Computed values

Co3CuNi4 in P4/mmm, constrained to the Co3CuAl4 lattice by DFT-PBEsol -> average distance from each atom to its closest neighbor 2.462 Å, average Ni-site bond length (first coordination sphere) 2.560 Å
AcFeO6Br in P312 by hybrid DFT (HSE06) (remark: doubtful: it includes the strain energy of another functional's geometry) -> ΔEf -1.1 eV/atom
HfIrSn in F-43m by PET-OMat-S (machine-learned potential) -> ΔEf -0.7 eV/atom
In2BPAs2 in Pm by DFT-PBEsol -> DOS near EF (about ±0.4 eV) 0.143 states/eV per atom
orthopyroxene magnesium metagermanate by PET-OMAD-S (machine-learned potential) -> lowest Γ-point phonon frequency excluding acoustic modes (imaginary reported as negative) 55.07 1/cm
La3TiAl2O9 in P-3m1, pressure: 12 GPa by DFT (r2SCAN) -> DOS near EF (about ±0.4 eV) 0.234 states/eV per atom, near-EF spin polarization 78.73 %, maximum spin magnetic moment on a single atom 0.683 μ_B
C5H10N2Te2 in C2/c by HSE06+D3 -> average Te-site bond length (2 nearest neighbors) 2.220 Å
Ti3Rh6SnGe2 in Immm by DFT (r2SCAN) -> theoretical VBM–CBM gap 0.0 eV
In3Al2B2N7 in I4mm, pressure: 9 GPa by PET-MAD-S 1.6 (machine-learned potential) -> V/N 10 Å^3/atom
RuPt4NiAl4 in Amm2 by HSE12s -> net magnetic moment μ 0.1 μB per atom
Sc6SiTe4S in C2/m by r2SCAN+rVV10 -> V/N 23 Å^3/atom
Co3PtN in P-4m2 by mBEEF (remark: not the ground state) -> DOS near EF (about ±0.4 eV) 0.969 states/eV per atom, maximum spin magnetic moment on a single atom 1.533 μ_B